DFT results

Crystal  Space group  Method  Lattice constant a [Å]  Lattice constant b [Å]  Lattice constant c [Å]  Density [g/cm³]  Mean distance to the nearest neighbour [Å]  Mean distance from W to its 8 nearest neighbours [Å]
orthorhombic Ta2 Ti1 W1  No. 71  r2SCAN meta-GGA  3.253  4.626  9.127  14.35  2.744  2.772